When La6As3BiSb2 (C2/m, No. 12) is calculated with WC (remark: doubtful: it includes the strain energy of another functional's geometry), the mixing enthalpy with respect to P4/mmm La2AsBi and P4/mmm La2AsSb is -0.107 meV per atom.
When La6As3Bi2Sb (C2/m) is calculated with BEEF-vdW (remark: doubtful: it includes the strain energy of another functional's geometry), the mixing enthalpy with respect to P4/mmm La2AsBi and P4/mmm La2AsSb is -0.157 meV per atom.